Computed values

| formula | symmetry | case | lab value | theory | result |
|---|---|---|---|---|---|
| Pb4SeS3 | Pm-3m | - | - | DFT (PBEsol) | lattice parameter along the a axis 5.948 Å; crystal density 7.921 g/cc; nearest-neighbor distance averaged over all atoms 2.974 Å |
| double perovskite Sr2AlTaO6 | Fm-3m | - | a = 7.791 Å (double perovskite) | DFT (PBE) | lattice parameter along the a axis 7.860 Å; crystal density 6.554 g/cc; nearest-neighbor distance averaged over all atoms 2.108 Å |
| ordered SnS0.5Se0.5 | Pmn2_1, #31 | biaxially strained by -1.5% in the (010) plane | - | rev-vdW-DF2 | lattice parameter along the a axis 4.050 Å; b-axis length 11.60 Å; lattice constant c 4.337 Å; crystal density 5.677 g/cc; nearest-neighbor distance averaged over all atoms 2.716 Å; shortest S–neighbor distance in the first coordination shell 2.639 Å |
| PbSiGe2 | P-4m2, #115 | ε_[110] = -1%, uniaxial | - | DFT (PBEsol) | lattice parameter along the a axis 4.137 Å; lattice constant c 24.09 Å; crystal density 6.131 g/cc; nearest-neighbor distance averaged over all atoms 2.518 Å; shortest Ge–neighbor distance in the first coordination shell 2.443 Å; longest Ge bond length in the first coordination shell 2.688 Å |
| MoVS4 | - | 2D sheet, -1.6% in-plane uniaxial strain perpendicular to the shortest lattice vector | - | DFT (PBEsol) | lattice parameter along the a axis 3.150 Å; b-axis length 5.358 Å; nearest-neighbor distance averaged over all atoms 2.338 Å; out-of-plane distance between the outermost atoms 3.078 Å; shortest Mo–neighbor distance in the first coordination shell 2.368 Å; longest Mo bond length in the first coordination shell 2.384 Å |
| Zr3Mo2AlN6 | P3m1, #156 | ε_[0001] = +3%, uniaxial | - | DFT (PBEsol) | lattice parameter along the a axis 2.943 Å; lattice constant c 17.38 Å; crystal density 7.344 g/cc; nearest-neighbor distance averaged over all atoms 2.192 Å; shortest N–neighbor distance in the first coordination shell 2.027 Å; longest N bond length in the first coordination shell 2.334 Å |
| TaNbSe3 | P2_1/m, #11 | ε_[010] = -1.5%, uniaxial | - | DFT (PBE) | lattice parameter along the a axis 6.667 Å; b-axis length 3.382 Å; lattice constant c 9.301 Å; crystal density 8.338 g/cc; nearest-neighbor distance averaged over all atoms 2.584 Å; shortest Ta–neighbor distance in the first coordination shell 2.534 Å |
| ordered CrP0.5As0.5 | P-6m2, #187 | - | - | DFT (PBE) | lattice parameter along the a axis 3.520 Å; lattice constant c 5.563 Å; crystal density 5.838 g/cc; nearest-neighbor distance averaged over all atoms 2.444 Å; shortest As–neighbor distance in the first coordination shell 2.501 Å; longest As bond length in the first coordination shell 2.501 Å |
| rutile (TiO2) | - | ε_[001] = +2%, uniaxial | unstrained TiO2 (rutile, P42/mnm): a = 4.58, c = 2.95 Å, density 4.3 g/cm³ (298 K) | DFT (PBEsol) | lattice parameter along the a axis 4.563 Å; lattice constant c 3.002 Å; crystal density 4.244 g/cc; nearest-neighbor distance averaged over all atoms 1.960 Å; shortest O–neighbor distance in the first coordination shell 1.960 Å; longest O bond length in the first coordination shell 1.966 Å |
| TaNbN | P4/nmm, #129 | - | - | DFT (PBEsol) | lattice parameter along the a axis 3.122 Å; lattice constant c 7.911 Å; crystal density 12.40 g/cc; nearest-neighbor distance averaged over all atoms 2.202 Å |
| Ge2InGaTe5 | P3m1, #156 | biaxially strained by +1% in the (0001) plane | - | rev-vdW-DF2 | lattice parameter along the a axis 4.243 Å; lattice constant c 16.43 Å; crystal density 6.274 g/cc; nearest-neighbor distance averaged over all atoms 2.900 Å; shortest Ge–neighbor distance in the first coordination shell 2.919 Å; longest Ge bond length in the first coordination shell 3.034 Å |
| SiO2 | C2, #5 | under an applied pressure of 2.5 GPa | SiO2 (amorphous, fused quartz) at ambient pressure: density 2200 kg/m³, or 2.2 g/cm³ (298 K) | DFT (PBE) | lattice parameter along the a axis 7.551 Å; b-axis length 11.93 Å; lattice constant c 4.893 Å; crystal density 1.998 g/cc; nearest-neighbor distance averaged over all atoms 1.621 Å; shortest O–neighbor distance in the first coordination shell 1.605 Å |